At the DFT-r2SCAN level, Sc₆IrTe₂ (P6̄2m) shows a DOS at EF with SOC of 0.97 per eV per atom. According to r2SCAN+rVV10, Sn4As3 (R-3m) has a DOS at EF with SOC of 0.26 per eV per atom.